Calculated properties

[r2SCAN] BeCo₂Ge₂ [P3̄m1, #164]: bulk modulus K = 173 GPa